Calculated properties

AM05 gives AlAuGaMnRh₂Ti₂ [I2₁2₁2₁] a density of states within about 0.4 eV of the Fermi level of 0.480 states/eV per atom.
r2SCAN+SOC gives Ta₂TiW₈ [C2/m] a density of states within about 0.4 eV of the Fermi level of 0.527 states/eV per atom.
HISS predicts that InPt₉Zn₂ [P4/mmm] has a density of states within about 0.4 eV of the Fermi level of 0.543 states/eV per atom.
HSE06 hybrid DFT predicts that a neutral V_Zr center in NZr₃ [R3̄c] (32-atom cell) has a density of states within about 0.4 eV of the Fermi level of 0.592 states/eV per atom.
HSE06 hybrid DFT predicts that LaFeAl11 [P-1] has a density of states within about 0.4 eV of the Fermi level of 0.367 states/eV per atom.
vdW-DF3-opt1 predicts that a Mg_Ir center in D019 Ir₃W (1 in 18) has a density of states within about 0.4 eV of the Fermi level of 0.591 states/eV per atom.
HSE06 hybrid DFT gives a neutral V_Nb center in Al₂NbRu₃ [P4/mmm] (24-atom cell) (remark: doubtful) a density of states within about 0.4 eV of the Fermi level of 0.500 states/eV per atom.
AM05 gives LaMn₄Se₈ [R3̄m] a density of states within about 0.4 eV of the Fermi level of 0.735 states/eV per atom, a spin polarisation near the Fermi level of -38.73 % and a largest spin moment on one atom of 2.461 μB.
BEEF-vdW predicts that MnPd2Ga [P4/mmm] has a density of states within about 0.4 eV of the Fermi level of 0.543 states/eV per atom, a spin polarisation near the Fermi level of -58.62 % and a largest spin moment on one atom of 3.826 μB.
r2SCAN meta-GGA predicts that an Ag_Zn center in InLaZn [P6₃mc] (1 in 8) has a density of states within about 0.4 eV of the Fermi level of 0.482 states/eV per atom.
AM05 predicts that Co substituting for Cu (site 1 of 2) in Ba2YCu4O8 [Cmmm] (25% Co) has a density of states within about 0.4 eV of the Fermi level of 0.374 states/eV per atom and a spin polarisation near the Fermi level of -40.16 %.
r2SCAN meta-GGA predicts that a neutral Pt vacancy in FePt4Ni4 [I4/mmm] (27-atom cell) has a density of states within about 0.4 eV of the Fermi level of 0.753 states/eV per atom, a spin polarisation near the Fermi level of -50.33 %, a net spin moment of the cell of 23.19 μB and a largest spin moment on one atom of 3.392 μB.
HSE03 predicts that Au substituting for Ag in Ag2ZnIn [I4/mmm] (1 in 16) has a density of states within about 0.4 eV of the Fermi level of 0.258 states/eV per atom.
GGA-PBEsol predicts that C substituting for N (next to 2 Ti and 2 Zr) in ZrTi2N4 [Cmcm] (1 in 24) has a density of states within about 0.4 eV of the Fermi level of 0.166 states/eV per atom.
optB88-vdW predicts that a F_O center (5-fold site) in FeMg₆O₈ [Fm3̄m] (1 in 16) has a density of states within about 0.4 eV of the Fermi level of 0.234 states/eV per atom, a spin polarisation near the Fermi level of -96.30 %, a net spin moment of the cell of 5 μB and a largest spin moment on one atom of 2.730 μB.
GGA-PBEsol predicts that a neutral V_Zr center (site 1 of 3) in C₇TiZr₆ [R3̄m] (42-atom cell) has a density of states within about 0.4 eV of the Fermi level of 0.273 states/eV per atom.
GGA-PBEsol gives a neutral Nᵢ center in CoNi₂Pt [I4̄m2] (32-atom cell) a density of states within about 0.4 eV of the Fermi level of 1.264 states/eV per atom, a spin polarisation near the Fermi level of -44.91 % and a largest spin moment on one atom of 1.817 μB.
GGA-PBEsol gives Cr substituting for V in VRh3 [Pm-3m] (1 in 8) a density of states within about 0.4 eV of the Fermi level of 0.801 states/eV per atom, a spin polarisation near the Fermi level of 10.63 % and a largest spin moment on one atom of 1.414 μB.
r2SCAN meta-GGA gives MoSi3C4 [P1] a density of states within about 0.4 eV of the Fermi level of 0.299 states/eV per atom.
GGA-PBEsol predicts that Fe₅Ga₃ [Cmmm] has a density of states within about 0.4 eV of the Fermi level of 0.876 states/eV per atom, a spin polarisation near the Fermi level of -56.79 % and a largest spin moment on one atom of 2.055 μB.
r2SCAN meta-GGA gives NiSr₃ [P6₃22] (remark: doubtful: the average over energy may be far from the value at the Fermi level itself, and can even change the other way) a density of states within about 0.4 eV of the Fermi level of 0.668 states/eV per atom.
HSE06 hybrid DFT predicts that an As_Si center (site 1 of 3) in Ru₆Si₅Zn [C2/m] (1 in 10) has a density of states within about 0.4 eV of the Fermi level of 0.174 states/eV per atom.
optPBE-vdW predicts that Ag₂Pd₃Sn [P2/m] has a density of states within about 0.4 eV of the Fermi level of 0.333 states/eV per atom.
WC+SOC predicts that PbSe₂Zn [P4/mmm] has a density of states within about 0.4 eV of the Fermi level of 0.245 states/eV per atom.